DFT results

r²SCAN predicts that neutral $\mathrm{V_{As}}$ (8-fold site) in NpAs$_2$ (neptunium diarsenide) (P4/nmm) (24-atom host supercell) has a density of electronic states g(E) within roughly 0.4 eV on either side of the Fermi level of 0.680 states/eV per atom, a spin polarisation in the vicinity of the Fermi level of 55.98 %, a M$_{tot}$ per cell of 23.7 μB and a maximum site-projected spin moment of 3.127 μB.